At the DFT (PBEsol) level, a neutral iridium vacancy (site 1 of 2) in RuIr₂Co (I4̄m2) (32-atom cell) shows a density of states N(E) averaged over approximately EF ± 0.4 eV of 1.321 states/eV per atom, a spin polarization near EF of 0.45 %, a cell spin magnetic moment of 0.609 μ_B and a largest single-site spin moment (m_max) of 0.529 μ_B. According to MVS, Sc₄GeTe₄ (C2/m) has a density of states N(E) averaged over approximately EF ± 0.2 eV of 0.053 states/eV per atom. According to EAM (force field), Fe₄Pt₃Pd₂ (C2/m) has a bulk elastic modulus of 216 GPa. At the r²SCAN+SOC level, a neutral Se vacancy (site 6 of 7) in GeGa4Se7 (Pc) (48-atom cell, from the pure elements) (remark: doubtful: it includes the strain energy of another functional's geometry) shows a formation enthalpy of 2.04 eV. According to PET-OMat-S (machine-learned potential), neutral antisite palladium on the gold sublattice in Pd₅AuIn₄ (P4/mmm) (40-atom cell, from the pure elements) has a formation enthalpy of 0.00 eV. At the r2SCAN meta-GGA level, the neutral copper self-interstitial in Ca₂IrCuN (P4/mmm) (30-atom cell) shows a maximum host-atom displacement Δr_max of 0.798 Å. At the r2SCAN meta-GGA level, TaRh₂Al (I4/mmm) shows a mean atomic volume of 14.8 Å³/atom. At the HSE06 hybrid DFT level, the (112̄0) facet of CrZrCN (R3m) (6.3 Å film) (remark: not the ground state) shows a calculated bandgap energy of 0.00 eV. According to DFT-LDA, a neutral In-on-Sb antisite (site 2 of 4) in In5AsSb4 (Cm) (30-atom cell) has a calculated HOMO-LUMO energy gap ΔEHL of 0.000 eV. According to DFT-LDA, neutral antisite zinc on the calcium sublattice in Ca₂Cu₄ZnGe₃ (P4̄m2) (30-atom cell) has a density of states N(E) averaged over approximately EF ± 0.4 eV of 0.382 states/eV per atom. At the DFT (PBEsol) level, a neutral Ge vacancy (site 1 of 2) in GeSi5 (R3) (48-atom cell) (remark: doubtful) shows a cell spin magnetic moment of 0.217 μ_B and a largest single-site spin moment (m_max) of 0.018 μ_B. At the DFT (PBEsol) level, PdAuAl₄ (P4/mmm) shows a mean atomic volume of 17.5 Å³/atom.